Computed values

| crystal | symmetry | theory | remark | result |
|---|---|---|---|---|
| cubic Cu3TaS4(100)/cubic GaAs(100), lattice match 2 | - | r2SCAN+rVV10 | - | work per unit area to separate the interface into two free surfaces 0.850 J/m2; minimum interfacial distance 2.33 Å; dipole potential step across the interface 0.991 eV |
| monolayer GaSe on Cu(110) | - | r2SCAN+rVV10 | - | unrelaxed work of separation W_sep 0.716 J/m2; vertical separation d_z at the interface 2.32 Å; contact work function 4.48 eV; change in E_vac after adding the 2D layer -0.463 eV |
| fcc Au(111)/wurtz-kesterite Ag2ZnSiS4(010) | - | r2SCAN+rVV10 | - | minimum interfacial distance 2.52 Å; dipole potential step across the interface -0.0176 eV |
| fcc Al(111)/columbite MgNb2O6(100), lattice match 2 | - | r2SCAN+rVV10 | this method failed a lab check: work of separation | work per unit area to separate the interface into two free surfaces 0.874 J/m2 |
| tetragonal AgAlSe2(101) with an orthorhombic RuSb2(010) overlayer | - | r2SCAN+rVV10 with HSE06 band edges | - | VBO (RuSb2 − AgAlSe2) 0.734 eV; CBO (RuSb2 − AgAlSe2) -1.06 eV |
| GaSb/In0.5Ga0.5As0.75Sb0.25 on GaSb(001) | - | HSE06 + SOC | - | CBO (In0.5Ga0.5As0.75Sb0.25 − GaSb) -0.702 eV; VBO (GaSb − In0.5Ga0.5As0.75Sb0.25) 0.278 eV; computed energy gap of GaSb 0.589 eV; computed energy gap of In0.5Ga0.5As0.75Sb0.25 0.165 eV |
| monoclinic TaAs2(20-1)/Ruddlesden-Popper Ba2ZrS4(001) interface | - | r2SCAN+rVV10 with HSE06 band edges | this method failed a lab check: a barrier's change between two metals on one substrate | Schottky barrier to the conduction band -0.0596 eV; Schottky barrier to the valence band 1.42 eV |
| cubic YPd3(100)/tetragonal Nb3B2(100), lattice match 3 | - | r2SCAN+rVV10 | - | work per unit area to separate the interface into two free surfaces 4.39 J/m2; minimum interfacial distance 2.11 Å; Φ(YPd3) − Φ(Nb3B2) 1.28 eV |
| Sc6SeO12 | R-3 | r2SCAN meta-GGA | - | magnetic moment per atom 0.00 μ_B/atom |
| P4/nmm LaCuOS(101) on R-3c Al2O3(0001) | - | r2SCAN+rVV10 with HSE06 band edges | - | VBO (LaCuOS − Al2O3) 3.60 eV; CBO (LaCuOS − Al2O3) -1.74 eV |
| cubic TiC(100)/scheelite-type HfGeO4(001) interface | - | r2SCAN+rVV10 with HSE06 band edges | this method failed a lab check: a barrier's change between two metals on one substrate | Schottky barrier to the conduction band 2.29 eV; Schottky barrier to the valence band 3.96 eV |
| Mn5Co6Ga | Cmmm | r2SCAN meta-GGA | - | rigidity modulus 121 GPa; Young's modulus E 302 GPa |